[GGA-PBEsol] orthorhombic NiBi (space group Cmcm), (100) slab, thickness t = 3.7 Å: surface energy = 0.67 J m⁻²
[r²SCAN+D3(BJ)] Zr3GeO8 (space group I-42m), Re substituting for Ge, 1 in 4: total magnetic moment per cell = 1 μB